When B2 KCl is calculated with PBE0, the calculated band gap is 7.3 eV. Experiment gives KCl (Fm-3m) a band gap of 8.7 eV (single crystal, direct).

We ran DFT-PBE on a neutral phosphorus-on-antimony antisite defect (P_Sb) in B2PSb [P3m1] (36-atom supercell) and found that its mean outward shift of the defect site's first shell of neighbours is -0.209 Å and its largest shift of a host atom is 0.211 Å.

We ran PET-OMAD-S (machine-learned potential) on a neutral palladium-on-tungsten antisite defect (Pd_W) in Pd2WTiSi4 [P4/mmm] (32-site supercell, all Δμ = 0 relative to the elemental phases) and found that its formation energy is 0.0 eV.

When RhSi [P2_1/c] is calculated with MS2, the density of states within about 0.2 eV of the Fermi level is 0.085 states/eV per atom.

We ran PET-MAD-S 1.6 (machine-learned potential) on a neutral hafnium vacancy defect (Vac_Hf) in Ti2ZrHfN4 [Pmmm] (32-site supercell, all Δμ = 0 relative to the elemental phases) and found that its formation energy is 3.4 eV.

When boron on the carbon site (B_C) in Nb2C [P-3m1] (1 of 9 replaced) is calculated with DFT-PBE, the substitution energy is 0.7 eV.

We ran DFT-PBEsol on the wurtzite SiGe (10-10) surface (slab thickness 16.9 Å, H-passivated) and found that its ionization energy is 4.3 eV.

We ran PBE+D3(BJ) on the neutral zirconium self-interstitial (Zr_i) in ZrHfS3Se [P3m1] (24-atom supercell) and found that its largest shift of a host atom is 2.698 Å.

When lead on the silver site (Pb_Ag) in chalcopyrite GaAgTe2 (1 of 8 replaced) is calculated with DFT (r2SCAN), the substitution energy is 1.3 eV.

When vanadium on the molybdenum site (site 3 of 3) in Mo3WS7Te [P3m1] (1 of 9 replaced) is calculated with PBE+D3(BJ), the substitution energy is 0.0 eV.

We ran DFT (r2SCAN) on PtRh [R-3m] and found that its calculated band gap is 0.0 eV.

When MoTiN2 [P6_3/mmc] is calculated with PET-OMAD-S (machine-learned potential), the volume is 10 Å³ per atom.

When a neutral molybdenum-on-tungsten antisite defect (Mo_W) in Mo2WTaN4 [P3m1] (32-atom supercell) is calculated with DFT-PBE, the density of states within about 0.4 eV of the Fermi level is 0.679 states/eV per atom.

When the B2NP (11-20) surface [R3m] (thickness t = 4.3 Å) is calculated with DFT (LDA), the work function is 5.7 eV.

We ran DFT (LDA) on a neutral titanium vacancy defect (Vac_Ti) in TiSi [Cmmm] (Si-rich limit, 32-atom supercell) (remark: doubtful: it includes the strain energy of another functional's geometry) and found that its formation energy is 0.9 eV.

When Cd3Zn2S5 [Cm] is calculated with DFT-PBEsol, the calculated band gap is 1.3 eV.